According to r²SCAN, orthorhombic SrZnGa2(010) (No. 63) (10.6 Å thick film) has a surface energy γ of 0.65 J m⁻². At the LDA level, the (010) surface of TlInF3 (C2/m) (8.7 Å film) (remark: doubtful: it includes the strain energy of another functional's geometry) shows a surface energy γ of 0.44 J m⁻². According to MEAM (force field), rhombohedral TiAlN2(11-20) (No. 166) (7.2 Å thick film) has a surface energy γ of 2.62 J m⁻². According to LDA, the (100) surface of RbKS (Pnma) (12.2 Å film) (remark: doubtful: it includes the strain energy of another functional's geometry) has a surface energy γ of 0.37 J m⁻². According to HSE06, rhombohedral Ru2Pt3(10-11) (No. 166) (4.7 Å thick film) (remark: doubtful: it includes the strain energy of another functional's geometry) has a surface energy γ of 2.38 J m⁻². According to r²SCAN, trigonal SrRu2O6(11-20) (No. 162) (7.9 Å thick film) has a surface energy γ of 0.85 J m⁻². According to WC, tetragonal CeScSi(001) (No. 139) (7.8 Å thick film) (remark: doubtful: it includes the strain energy of another functional's geometry) has a surface energy γ of 0.91 J m⁻². According to PBEsol, the (10-10) surface of TiNb2Ru3 (P-3m1) (7.6 Å film) has a surface energy γ of 2.59 J m⁻².